amorphous SiO2 with a surface OH density of 4.1 nm⁻², etch step (*O)3SiF + CHF3(g) → (*O)2SiF2 + *OCHF2 (CHF3 breaking the Si-O back bond), reacting Si: initial d(Si-F) = 1.58 Å, d(Si-O) = 1.60, 1.61, 1.63 Å, 1.63 Å bond broken, 1.45 nm² supercell by r2SCAN+rVV10 (remark: one patch of a glass that a learned potential made; one site of one small amorphous model; the reference surface relaxed to a lower form; the surface is metastable, as it has a lower form; charges from the smooth valence density) -> total Bader charge of the atoms that came from the gas (with the products adsorbed) -0.25 e